Simulation summary

Compound & Space group & Theory & Result \\
\hline
Ag$_{6}$Au$_{5}$Ga & C2/m & DFT (r2SCAN) & permittivity at 633 nm (ε1) -16; permittivity at 633 nm (ε2) 4.7 \\
La$_{6}$Pt$_{3}$Ag & P2$_{1}$/m & DFT (r2SCAN) & magnetisation 0.013 T; spin polarisation at Fermi level 1 % \\
NaAg$_{2}$SbBr$_{8}$ & P2/m & r2SCAN+rVV10 & electrons per atom (filled shells, Ag 4d) 9.7; band centre from the Fermi level (filled shells, Ag 4d) -3.04 eV; electrons per atom (filled shells, Sb 5s) 1.7; band centre from the Fermi level (filled shells, Sb 5s) -9.20 eV; electrons per atom (filled shells, Sb 5p) 2.2; electrons per atom (filled shells, Br 4p) 5.4 \\
Zr$_{3}$NbTe$_{8}$ & R$\bar{3}$m & r2SCAN+rVV10 & band centre from the Fermi level (filled shells, Te 5p) -2.78 eV \\